Calculated properties

Ta at the Σ11 (113)[1-10] symmetric tilt grain boundary in bcc Mo, one solute atom per 0.99 nm²
functional: DFT (r2SCAN)
remark: only its sign was checked against measurements
solute-induced change in the work of separation per solute atom in the Rice-Wang model, solute staying where cleavage leaves it (negative = embrittling): 0.61 eV
change in the Griffith work of interfacial separation due to the solute (solute left at the site where cleavage finds it): 0.10 J/m^2